Simulation summary

DFT (PBEsol) gives Sc2CSe (space group P63/mmc) a min. optical phonon freq. at Γ (imag. as negative) of 108.3 cm-1.

rVV10 gives Sn2ZrF8 (space group C2/m) (ε_biax = +2.4% in the (001) plane, all other strains zero) a min. optical phonon freq. at Γ (imag. as negative) of 58.45 cm-1.

DFT (PBEsol) predicts that Ca4ClF7 (space group Pm) has a min. optical phonon freq. at Γ (imag. as negative) of 70.04 cm-1, an orientationally averaged electronic relative permittivity ε_r,∞ of 2.431 and a n_∞ (orientational average) of 1.559.

SevenNet-l3i5 (machine-learned potential) predicts that Ti2RhPtGa2 (space group P-6m2) has a min. optical phonon freq. at Γ (imag. as negative) of 28.47 cm-1.

PET-OMat-S (machine-learned potential) gives Sc4Mo4Sn3Ge (space group I4mm) (in the unit cell of Sc4Nb4Sn3Ge) a min. optical phonon freq. at Γ (imag. as negative) of -39.41 cm-1.

DFT (PBEsol) predicts that D022 TaAl3 (space group I4/mmm) (-1.5% biaxial strain in the (100) plane, other dimensions held) has a min. optical phonon freq. at Γ (imag. as negative) of 171.3 cm-1.

DFT (PBEsol) predicts that ZnSiAsSb (space group Cc) has a min. optical phonon freq. at Γ (imag. as negative) of 60.65 cm-1.

DFT (r2SCAN) predicts that SrCaPt3Zn (space group R3m) (+1.5% uniaxial strain parallel to [1-100]) has a min. optical phonon freq. at Γ (imag. as negative) of 76.28 cm-1.